Computed values

crystal & system & method & density of states within about 0.2 eV of the Fermi energy [states/eV per atom] & degree of spin polarisation around E_F [%] & highest spin moment of any atom [Bohr magnetons] \\
\hline
chi-Co3W & (0001) facet, d_slab = 8.1 Å & DFT (PBEsol) & 0.965 & -46.17 & 0.610 \\